First-principles data

crystal, space group, method, result
YRhP, P2_13, r²SCAN, DOS at EF 0.20 per eV per atom
WNCl3, P-1, r2SCAN+rVV10, W–N nearest-neighbor distance 1.71 angstrom; W–Cl nearest-neighbor distance 2.28 angstrom
C11H10N2O6, P-1, r2SCAN+rVV10, volume per atom 9 Å³/atom
Sr2PdPt2, C2/c, r²SCAN, free-carrier plasma energy without interband screening 2.80 eV; smallest principal value of unscreened ħω_p 2.29 eV; lowest plasmon energy ħω_pl 7.50 eV; solar absorptance of an opaque sample 51 %; visible light transmittance of a 10 nm film 33 %; spectral width of the hyperbolic regime 0.00 eV
LiMnO4 (lithium permanganate), Cmcm, r²SCAN, E_form -1.5 eV/atom
Sr5Bi2Sb2, Cmce, r2SCAN+rVV10 shifted to the HSE06 gap, real part of the refractive index for E ∥ a at 589 nm 3.93; refractive index nb at 589 nm 3.74; refractive index at 589 nm for light polarized along c 3.84
K3Sb7O9S3, P6_3, r2SCAN shifted to the HSE06 gap, n∞ 2.19; high-frequency dielectric constant ε∞ 4.82; RI at 589 nm 2.38; birefringence in the long-wavelength limit 0.026; birefringence at a wavelength of 589 nm 0.042; lowest photon energy with direct absorption coefficient α_dir ≥ 1 μm⁻¹ 2.68 eV
Ba6SrMg5, Immm, r²SCAN, Ba–Mg nearest-neighbor distance 3.74 angstrom; Ba–Sr nearest-neighbor distance 4.02 angstrom